First-principles data

TaHfN2 (Amm2) by rev-vdW-DF2 → near-Fermi-level density of states (DOS, window half-width ≈ 0.4 eV) 0.318 states/eV per atom
AgIr8La3 (R3m), +1.5% biaxial strain in the (0001) plane by PBEsol → ε⊥ (normal to the (0001) plane) -1.195 %